Simulation summary

B5N2P2As (space group Imm2) was studied in PBEsol (remark: doubtful), where its mean electronic dielectric constant ε∞ equals 8.746 and its static refractive index n(0) averaged over directions equals 2.957.
Within PBEsol, Ba2MgTe2I2 (space group I4/mmm) is found to have a mean electronic dielectric constant ε∞ of 5.607 and a static refractive index n(0) averaged over directions of 2.368.
Within PBEsol, zinc monoselenide (ZnSe) (space group P3m1) (+1% (0001) biaxial strain) (remark: doubtful) is found to have a mean electronic dielectric constant ε∞ of 7.376 and a static refractive index n(0) averaged over directions of 2.716. When unstrained ZnSe (F-43m) is measured, the refractive index is 2.4 (mean value). When unstrained ZnSe (phase not stated) is measured, the electronic permittivity is 5.9 (optical dielectric constant).
Within r2SCAN, BaSrI3Cl (space group R3m) is found to have a mean electronic dielectric constant ε∞ of 3.344, a static refractive index n(0) averaged over directions of 1.829 and a birefringence n∥ − n⊥ relative to the optic axis of -0.004.
Within PBEsol, NaLi2AcP2 (space group P-3m1) (-1.5% (0001) biaxial strain) (remark: doubtful) is found to have a mean electronic dielectric constant ε∞ of 10.56 and a static refractive index n(0) averaged over directions of 3.249.
In3GaGe4O14 (space group R-3m) was studied in PBEsol (remark: doubtful), where its mean electronic dielectric constant ε∞ equals 4.885 and its static refractive index n(0) averaged over directions equals 2.210.
Cs2RbTlPd2S4 (space group Cm) (+1.12% shear deformation between [001] and [010]) was studied in PBEsol (remark: doubtful), where its mean electronic dielectric constant ε∞ equals 7.445 and its static refractive index n(0) averaged over directions equals 2.728.
Al3AsSb2 (space group Imm2) was studied in PBEsol (remark: doubtful), where its mean electronic dielectric constant ε∞ equals 11.44, its κl,avg (300 K) equals 30.54 W/m·K, its average κL at 300 K (isotopically pure) equals 31.03 W/m·K and its static refractive index n(0) averaged over directions equals 3.383.
BaMgAsH (space group P3m1) was studied in N12, where its mean electronic dielectric constant ε∞ equals 8.909, its static refractive index n(0) averaged over directions equals 2.985 and its birefringence n∥ − n⊥ relative to the optic axis equals -0.176.
ordered Zn0.5Cd0.5P2 (space group Pc) (+1.5% shear deformation between [010] and [001]) was studied in r2SCAN+D4, where its mean electronic dielectric constant ε∞ equals 8.950 and its static refractive index n(0) averaged over directions equals 2.992.
Within r2SCAN+D3(BJ)-ATM, MgAl2HfO6 (space group R3) is found to have a mean electronic dielectric constant ε∞ of 3.538, a static refractive index n(0) averaged over directions of 1.881 and a birefringence n∥ − n⊥ relative to the optic axis of -0.045.
magnesium metastannate (MgSnO3) (space group Imma) was studied in r2SCAN, where its mean electronic dielectric constant ε∞ equals 3.771 and its static refractive index n(0) averaged over directions equals 1.942.